{"compound": "transfer of CH3NCH2 from adsorbed Mo(CH3NCH2) to the Mo(321) surface, leaving a Mo adatom", "method": "r2SCAN+rVV10//rev-vdW-DF2", "remark": "the same calculation in rev-vdW-DF2 missed its lab check; an earlier saddle may be higher", "activation barrier from the adsorbed reactant [eV]": 0.36}
{"compound": "removal of one chlorine atom from an isolated SnCl4 molecule to leave SnCl3", "method": "ωB97M-V//ωB97X-D3(BJ)", "remark": "not checked against measurements", "bond dissociation energy at 0 K [eV]": 3.56}
{"compound": "bare C54-TiSi2(001)", "system": "intact adsorbed Hf(NMe2)4, coverage 0.64 per nm²", "method": "r2SCAN on r2SCAN+rVV10 geometries", "remark": "the thin slab distorts; the surface is metastable, as it has a lower form", "work function with the adsorbate [eV]": 3.18}
{"compound": "InGaZnO4 (amorphous, quench rate = 270 K/ps)", "system": "In atom (bonded to 6 O; 3.20 Å from the defect) at an O vacancy holding one H (charge +1; as H on metal; the missing O was bonded to 1 In and 2 Zn; nearest metals Zn at 1.8 Å, In at 2.2 Å, Zn at 2.3 Å, In at 2.8 Å and Ga at 3.1 Å)", "method": "LAK on r2SCAN geometries", "remark": "such values missed their lab check, which had only other elements; a learned potential made the glass; includes a lasting rearrangement of the glass", "quadrupole coupling C_Q of ¹¹⁵In [MHz]": -109}
{"compound": "e + Pd(PF3) → Pd+ + PF3- + e (ion-pair production, gas phase)", "method": "PBE0-D3(BJ)//ωB97X-D3(BJ)", "remark": "not checked against measurements", "thermochemical threshold energy at 0 K [eV]": 10.53}
{"compound": "Ru(0001) (clean surface)", "system": "reaction HfCl4 → HfCl3* + Cl* at a full inhibitor layer of pyridine (bound by pyridine → pyridine*; 2.5 per nm²), less one molecule per cell,, 1.57 nm² cell", "method": "r2SCAN+rVV10", "remark": "not checked against measurements; an unconfirmed saddle; the inhibitors move aside, over an unknown barrier", "transition-state energy (relative to the separated reactants) [eV]": -2.24, "activation barrier (from the adsorbed state) [eV]": 0.99, "shift of the transition-state energy by the inhibitor (inhibited less uninhibited surface, each at its best site) [eV]": 0.58}
{"compound": "isolated slab with 8 metal-atom layers built from bulk ferroelectric Pca21 HfO2 in the (011) orientation", "system": "polar axis c, with 3 HCl taken up on each face per 37 Å² cell", "method": "r2SCAN+rVV10", "remark": "not checked against measurements; it may have no barrier to the lower form; only metastable", "mean bond length of OH bound to 3 cations (at the polarization's positive face) [Å]": 2.22, "mean Bader charge of OH bound to 3 cations (at the polarization's positive face) [e]": -0.67, "mean bond length of H2O bound to 1 cation (at the polarization's positive face) [Å]": 2.13, "mean Bader charge of H2O bound to 1 cation (at the polarization's positive face) [e]": 0.00}
{"compound": "a-InZnO (In:Zn = 1:1)", "system": "O atom (neighbours Zn at 1.94 Å (which has 4 O), Zn at 1.97 Å (4 O), In at 2.13 Å (6 O); 2.43 Å from the defect) at an O vacancy (charge +2; the missing O was bonded to 4 In; nearest metals In at 2.1 Å, In at 2.3 Å, In at 2.3 Å, In at 2.6 Å and Zn at 3.0 Å)", "method": "r²SCAN", "remark": "not checked against measurements; a learned potential made the glass; without the cell's charged background, about 0.2 eV higher per unit of positive charge; with the core hole its sign may differ", "initial-state O 1s binding-energy shift (relative to its element's mean in the defect-free film) [eV]": -0.53, "initial-state O 1s binding-energy shift (relative to the same atom without the defect) [eV]": -0.44}
{"compound": "gas-phase ligand-exchange reaction HfCl4 + Si2H6 → HfHCl3 + SiH3SiH2Cl", "method": "transition-state theory with Eckart tunneling on ωB97M-V//ωB97X-D3(BJ)", "remark": "not checked against measurements", "log10 of the rate constant in cm³ molecule⁻¹ s⁻¹ (100 °C, high-pressure limit)": -30.3, "log10 of the rate constant in cm³ molecule⁻¹ s⁻¹ (200 °C, high-pressure limit)": -27.0, "log10 of the rate constant in cm³ molecule⁻¹ s⁻¹ (300 °C, high-pressure limit)": -24.7, "log10 of the rate constant in cm³ molecule⁻¹ s⁻¹ (400 °C, high-pressure limit)": -23.2}
{"compound": "cuprite (cuprous oxide)", "system": "interstitial Na atom, with the pure elements as reservoirs", "method": "HSE06", "remark": "a lower state may be missing; not checked against measurements", "formation energy with Fermi level in mid gap [eV]": 0.95, "most stable charge with Fermi level in mid gap [e]": 1, "formation energy with Fermi level at valence band top (charge +1) [eV]": -0.07, "formation energy with Fermi level at valence band top (charge 0) [eV]": 1.65}
{"compound": "Cu(111) (clean surface)", "system": "bis(ethylcyclopentadienyl)ruthenium adsorbed on a full inhibitor layer of aniline (bound by aniline → C6H6N* + ½ H2; 5.4 per nm²), less one molecule per cell,, 1.48 nm² cell", "method": "optB88-vdW//r2SCAN+rVV10", "remark": "not checked against measurements", "molecular adsorption energy (negative if bound) [eV]": -0.90}
{"compound": "dissociative electron capture by gaseous AlF3(C2H4) to form the AlF3⁻ anion and neutral C2H4", "method": "ωB97M-V//ωB97X-D3(BJ)", "remark": "not checked against measurements", "thermochemical threshold energy at 0 K [eV]": -0.12}